r2SCAN gives V2MnNa3Se6 (C2/m, no. 12) a mean Bader charge (Na) of 0.85 e, a mean Bader charge (Mn) of 1.22 e, a mean Bader charge (V) of 1.40 e and a mean Bader charge (Se) of -1.10 e.